Simulation summary

Calculations on Ga substituting for Si at an intrinsic stacking fault (ISF) on (111) in Si (Fd-3m, #227) (defect charge 0, associated charge carrier included, high-doping limit) with r2SCAN (VASP) yield a relaxation volume Ω_rel in the bulk-like region distant from the fault of 2.5 Å^3.
With r²SCAN, we obtain for an Ag interstitial defect in GaN (global-minimum configuration found for each charge state) (remark: not checked against measurements) a V_rel (q = +2, EF = VBM) of 20.9 Å^3, a relaxation volume at charge +2, Fermi level at the bottom of the conduction band of 32.3 Å^3, a rate of change of the formation energy with equibiaxial tensile strain in (001), charge +2, Fermi level at the top of the valence band of -401 meV/%, a minimum ∂E_form/∂ε over orientations, uniaxial tension along [100] with lateral relaxation, charge state +2, Fermi level at Ev of -138 meV/% and a strain coefficient of the formation energy (tension positive) for uniaxial loading along [100] with free lateral relaxation, most positive over orientations, charge +2, Fermi level at EV of -129 meV/%.
With r²SCAN, we obtain for P at the Al position in ScAl3 (Pm-3m, #221) a relaxation volume in a 216-site supercell of -3.2 Å^3, a shortest defect–Sc distance of 2.77 Å and a Bader charge of the P defect atom of -1.66 e.
With DD-r2SCAN, we obtain for Tc on Si's site in 4H-SiC (P63mc) (in its lowest form at each charge) (remark: not checked against measurements) a V_rel (q = +1, EF = VBM) of 5.3 Å^3, a relaxation volume at charge +1, Fermi level at the bottom of the conduction band of 5.8 Å^3, a rate of change of the formation energy with equibiaxial tensile strain in (001), charge +1, Fermi level at the top of the valence band of -196 meV/% and a dE_f/dε (uniaxial stress ∥ [100], tensile ε > 0, q = +1, EF = E_VBM) of -78 meV/%.
With HSE, we obtain for a B interstitial defect in MgO (most stable configuration on the diffusion path) (remark: not checked against measurements) a V_rel (q = -1, EF = VBM) of 25.0 Å^3 and a relaxation volume at charge -1, Fermi level at the bottom of the conduction band of 14.6 Å^3.
With HSE, we obtain for Ge at the Si position in beta-Si3N4 (global-minimum configuration found for each charge state) (remark: not checked against measurements) a V_rel (q = -2, EF = VBM) of 6.6 Å^3, a relaxation volume at charge -2, Fermi level at the bottom of the conduction band of 2.1 Å^3, a rate of change of the formation energy with equibiaxial tensile strain in (001), charge -2, Fermi level at the top of the valence band of -242 meV/%, a minimum ∂E_form/∂ε over orientations, uniaxial tension along [100] with lateral relaxation, charge state -2, Fermi level at Ev of -163 meV/% and a strain coefficient of the formation energy (tension positive) for uniaxial loading along [100] with free lateral relaxation, most positive over orientations, charge -2, Fermi level at EV of 27 meV/%.
With r²SCAN, we obtain for a Ru interstitial defect in polar orthorhombic HfO2 (Pca21, #29) (most stable configuration on the diffusion path) (remark: a rival form or path lies close; not checked against measurements) a V_rel (q = +1, EF = VBM) of 17.2 Å^3 and a relaxation volume at charge +1, Fermi level at the bottom of the conduction band of 18.9 Å^3.
Calculations on interstitial Ge in alpha-Al2O3 (R-3c) (in the lowest form on its migration path) with r²SCAN (remark: a rival form or path lies close; not checked against measurements) yield a V_rel (q = +4, EF = VBM) of 17.9 Å^3 and a relaxation volume at charge +4, Fermi level at the bottom of the conduction band of 49.7 Å^3.